Calculated properties

crystal	symmetry	case	theory	remark	result
AlN (wurtzite), Fe content 4.17% of cation sites	-	fully relaxed, single Al46Fe2N48 SQS, single domain	DFT-r2SCAN	the same calculation in r2SCAN+rVV10 missed its lab check	piezoelectric charge coefficient (d33) 5.0 pm/V; piezoelectric charge coefficient (d31) -2.0 pm/V; piezoelectric charge coefficient (d15) -2.4 pm/V; d33,f piezo coefficient of a clamped thin film (c-axis direction) 3.79 pm/V
polar orthorhombic HfO2 whose cation sites are 12.5% Al and 6.25% Ge, with 3.12% of the O sites vacant to compensate	-	fully relaxed Hf26Al4Ge2O62 supercell, one special quasi-random structure	r²SCAN+rVV10	the polar phase is strongly distorted	mean net Bader charge of Al 2.60 e; mean net Bader charge of Hf 2.72 e; mean net Bader charge of Ge 2.49 e; mean net Bader charge of O -1.39 e
Me-amd adsorbed on Ni-terminated δ-Ni2Si(100) (axes b < a < c)	-	Me-amd: N,N'-dimethylacetamidinate	RPBE//rev-vdW-DF2	the same calculation in rev-vdW-DF2 missed its lab check	energy of formation from CH4(g), NH3(g) and H2(g) 4.87 eV
one Na atom on free-standing monolayer 1H-WS2 with two S vacancies, one in each face and as close as they can be	-	-	RPBE on r²SCAN+rVV10 geometries	not checked against measurements	ΔE‡ for passage through the sheet, relative to the landing site 7.75 eV
a-InGaZnO4 (cooling rate 270 K/ps)	-	O atom (bonded to 1 In and 3 Zn; 3.91 Å from the defect) at an O vacancy holding one H (charge +1; as H on metal; the missing O was bonded to 2 In and 2 Zn; nearest metals Zn at 2.0 Å, Zn at 2.0 Å, In at 2.1 Å, Zn at 3.2 Å and Ga at 3.3 Å)	LAK on r²SCAN geometries	such values missed their lab check; a learned potential made the glass; includes a lasting rearrangement of the glass	¹⁷O quadrupole coupling constant (C_Q) 2.92 MHz
InAs	-	Si_i, +2 charge state, 1 × 10²⁰ defects per cm³, excluding phonon scattering by free carriers	HSE06 (partly with r²SCAN force constants) + T-matrix and Boltzmann transport	the same calculation in r2SCAN missed its lab check on dopants that give free carriers; the defect's scattering is probably a little low	lattice thermal conductivity reduction at 300 K 35 %; 300 K thermal resistivity rise due to defects 20 m K/kW
Si(111), with one H on each top Si atom	-	Ru atom (in H2O4Ru; bonded to 4 O, and to 3 Si of the surface) of reacted RuO4 (split into Ru (on Si), 2 × OH (with H from the slab, on Si) and 2 × O (on Si)), coverage 0.87 per nm²	r²SCAN+rVV10	other products may be lower	smallest bonded Ru–O distance 2.19 angstrom; Ru-O bond length (max) 2.22 angstrom; shortest Ru(adsorbate)–Si(surface) bond length 2.39 angstrom; distance from Ru to the farthest surface Si atom bonded to it 2.49 angstrom; vertical distance above the highest heavy atom of the adsorbate-free surface 1.2 angstrom
(10-10)-oriented β-Si3N4 with HCl adsorbed on its bare surface to an areal density of 4.5 nm⁻²	-	1.32 nm² surface cell	r²SCAN+rVV10	a rebuilt layer, which a real surface needn't reach	mean atoms-in-molecules (AIM) charge by Bader partitioning for added Cl with Si coordination number 1 -0.79 e; mean Cl-Si bond length for added Cl bonded to 1 Si 2.056 angstrom
a parallel bilayer of WSe2 sliding from AbA BcB to AbA CaC stacking	-	under a vertical pressure of 8 GPa, sites lettered from the bottom, anions in capitals	DFT (LDA)	not checked against measurements	fixed lattice constant (a = a_monolayer) 3.252 angstrom; change in the electrostatic potential discontinuity, top-side minus bottom-side vacuum 291.7 mV; switchable 2D polarisation (half the magnitude of the change in vertical dipole per unit area) 1.291 pC/m; sliding barrier ΔE 72.22 meV per unit cell; activation energy per unit area for layer sliding 7.883 meV Å⁻²; maximum interlayer shear stress 2104 MPa
dissociative ionization of gaseous ScCl3(AsH3) to ScCl3⁺ + AsH3 + 2e⁻ by electron impact	-	-	PBE0-D3(BJ)//ωB97X-D3(BJ)	not checked against measurements	thermodynamic energy threshold E_thr at 0 K 11.55 eV
gas-phase dissociative electron attachment e⁻ + MePO3H2 → CH2P(O)(OH)2 + H⁻	-	parent molecule: methylphosphonic acid	PBE0-D3(BJ)//ωB97X-D3(BJ)	not checked against measurements	thermodynamic energy threshold E_thr at 0 K 3.70 eV
clean AlN(0001)-(2×2) with Al adatoms	-	reaction GeH4(g) → GeH3* + H* (dissociative adsorption; GeH3 goes to the Al rest atom and H to the Al adatom) at an adatom and the nearest rest atom (bare Al and bare Al), 1.00 nm² surface cell	r²SCAN+rVV10	one fragment hasn't reached its own site; other bonds change too; the product isn't quite the equation's	zero-point vibrational energy (ZPVE) correction to the reaction energy of the product relative to the separated reactants 0.00 eV
the gas-phase ion-pair formation e⁻ + GaMe(nPr) → GaMe⁺ + nPr⁻ + e⁻	-	-	r²SCAN-D4//ωB97X-D3(BJ)	not checked against measurements	thermodynamic energy threshold E_thr at 0 K 9.16 eV
α-cristobalite SiO2(101) surface with 4.9 single silanol groups per nm²	-	band of the O-H stretch of hydrogen-bonded OH bonded to Si (the lower in wavenumber of 2 such; one mode per cell) at the reacting site after the step O-SiH3* + H2O → O-SiH2(OH)* + H2 (earlier: SiH3(NiPr2) binds at O-H and loses NiPr2 as HNiPr2), cell area 1.6 nm²	r²SCAN+rVV10	the product may have lower forms	average interatomic distance in the bonds that stretch 0.979 angstrom; Cartesian spring constant between the bonded atoms along the internuclear axis 41.1 eV/Å²; H-bond length d(H···O) 1.80 angstrom
excess hydrogen atom in a-Ni50Zr50	-	in one cell, at the highest saddle of the easiest endless path, with nearby atoms Ni 1.57, Zr 2.03, Zr 2.10 Å away	DFT-r2SCAN	a learned potential made the glass	imaginary vibrational frequency of H in the fixed host (lowest of three modes) 629 cm⁻¹; frozen-host H vibrational frequency ν2 (second of three in ascending order) 1139 cm^-1; ω_max of the three H vibrational modes in the frozen-host approximation 1594 cm^-1
Rh	Fm-3m, no. 225	Ag solute substituting for Rh at the edge dislocation with Burgers vector 1/2⟨110⟩, b = 1/2⟨110⟩, line direction ⟨112⟩, slip plane (111), defect spacing of 9.3 Å along the line	r²SCAN on PBEsol geometries	this method missed its lab check in other metals	Eb to the dislocation, positive if attractive 0.55 eV
Si dangling bond back-bonded to three O atoms near the interface of SiO2 on Si0.5Ge0.5(001) strained to Si	-	3.6 Å into the amorphous SiO2 from interface 2, total charge 0, reaction: Si• + HCl → Si-Cl + H	HISS	one path at one site in one model; an end point may not be fully relaxed; not checked against measurements	ΔE‡ (forward) 0.52 eV; reverse barrier 0.99 eV; reaction energy, ΔE -0.47 eV
TiAl3	I4/mmm, no. 139	Ta_Ti	optB86b-vdW on r²SCAN geometries	not checked against measurements	E_sol(Ta), μ_Ta = E_bulk(Ta), μ_Ti = E_bulk(Ti) 0.26 eV
gas-phase dissociative ionization e⁻ + Ta(NtBu)(NEtMe) → Ta(NtBu)⁺ + NEtMe + 2 e⁻	-	-	PBE0-D3(BJ)//ωB97X-D3(BJ)	not checked against measurements; a ground state's spin is unsure	thermodynamic energy threshold E_thr at 0 K 10.42 eV
bare W(110)	-	MoF6 adsorbed on a full inhibitor layer of trimethoxy(propyl)silane (bound by Si(nPr)(OMe)3 → SiC5H13O2* + CH2O* + ½ H2; 2.0 per nm²), less one molecule per cell,, 1.48 nm² cell	r²SCAN+rVV10	the reference layer relaxed to a lower form	d(F_ads–W_surf), shortest 2.07 angstrom; z(Mo, precursor) − z(top heavy atom, undisturbed layer) -1.7 angstrom; sum of the Bader net atomic charges over the adsorbed molecule -1.65 e
the reaction CH2CCH2* + O* → CH2CCH* + OH* on Ir(211)	-	-	optB88-vdW//rev-vdW-DF2	not checked against measurements	reaction energy relative to isolated adsorbed species, without coadsorbate interactions -0.06 eV
amorphous indium zinc oxide with an atomic In:Zn ratio of 1:2	-	O atom (neighbours Zn at 2.04 Å (which has 4 O), In at 2.13 Å (4 O), In at 2.22 Å (6 O), In at 2.31 Å (6 O); 2.98 Å from the defect) at an O vacancy (charge +1; the missing O was bonded to 4 In; nearest metals In at 1.9 Å, In at 2.1 Å, In at 2.5 Å, Zn at 2.9 Å and In at 2.9 Å)	DFT-r2SCAN	a learned potential made the glass; it may ionize in a larger cell; this form is never the stable one in HSE06	s-like net spin within the atom's PAW radius 0.007 electrons; p contribution to the atom's net spin in its projector augmented-wave (PAW) sphere 0.066 electrons
reaction Ti(CH3CH(CH3)OH)(CH3CH(CH3)O)N* → Ti(CH3CH(CH3)O)N* + CH3CH(CH3)OH* on N/Ti-terminated TiN(100)	-	-	harmonic transition-state theory on optB88-vdW//rev-vdW-DF2	the same calculation in rev-vdW-DF2 missed its lab check on barriers; a lower minimum than the products' lies just after the saddle	log₁₀(k_−1/s⁻¹), reverse step, per site with θ = 1 for each reacting adsorbate, T = 300 °C 13.1
nitrogen vacancy near the Al2O3/GaN(0001) interface	-	4.1 Å into the GaN from interface 1, the Ga face, (0001), of GaN against Al2O3, total charge +2, reaction: H in the N vacancy → the vacancy + H on a nearby anion	r²SCAN + transition-state theory with a kT/h prefactor	one path at one site in one model; the products have a lower arrangement; not checked against measurements	decadic logarithm of the ZPVE-corrected rate constant of the reverse reaction in s⁻¹ at 125 °C 3.3; decadic logarithm of the ZPVE-corrected rate constant of the reverse reaction in s⁻¹ at 400 °C 7.5